First-principles data

initially bare TiN(100), then modified (N replaced by 3 F: 2.8 per nm²), recoil ejection of F from the surface, kick along the outward normal to the F atom, which has 2 F-Ti bonds to the surface and is outermost, 0.71 nm² cell at 0 K by RPBE on r²SCAN geometries (remark: not checked against measurements) -> frozen-atom removal energy (to take neutral F far away with every atom frozen) 6.36 eV
Si(111), with one H on each top Si atom, then modified (added H: 1.7 per nm²), recoil ejection of SiH from the surface, kick along the outward normal to the group SiH as a whole, which has 3 Si-Si bonds to the surface and whose Si lies 1.50 Å below the highest atom, 1.15 nm² cell at 0 K by HSE06 on r²SCAN geometries (remark: the same calculation in r2SCAN missed its lab check on differences between elements' cohesive energies) -> frozen-atom removal energy (to take neutral SiH far away with every atom frozen) 7.42 eV
Si0.5Ge0.5(100)-(2×1):Cl surface with one Cl bonded to each dimer atom, recoil ejection of Cl from the surface, kick along the outward normal to the Cl atom, which has 1 Cl-Si bond to the surface and lies 0.11 Å below the highest atom, 1.22 nm² cell at 0 K by RPBE on r²SCAN geometries (remark: not checked against measurements) -> frozen-atom removal energy (to take neutral Cl far away with every atom frozen) 3.79 eV
chlorinated monoclinic HfO2(-111), with 2.3 terminal Cl and 6.9 bridging Cl per nm², recoil ejection of Cl from the surface, kick along the outward normal to the Cl atom, which has 2 Cl-Hf bonds to the surface and lies 0.69 Å below the highest atom, 1.31 nm² cell at 0 K by HSE06 on r²SCAN geometries (remark: not checked against measurements) -> frozen-atom removal energy (to take neutral Cl far away with every atom frozen) 5.22 eV